First-principles data

Calculations on disilicon dinitride oxide in Cmc2_1, #36 (sinoite-type structure with c < b < a, uniaxial tensile loading along [010], all other stress components relaxed to zero) with r²SCAN yield a distance between the Si-N neighbours that the load stretches most (at 12.5% tensile strain) of 1.800 Å, a distance between the Si-N neighbours that the load stretches most (at 15% tensile strain) of 1.819 Å, a distance between the Si-N neighbours that the load stretches most (at 17.5% tensile strain) of 1.840 Å, a distance between the Si-N neighbours that the load stretches most (at 20% tensile strain) of 1.864 Å, a distance between the Si-N neighbours that the load stretches most (at 22.5% tensile strain) of 1.890 Å and a distance between the Si-N neighbours that the load stretches most (at 25% tensile strain) of 1.919 Å.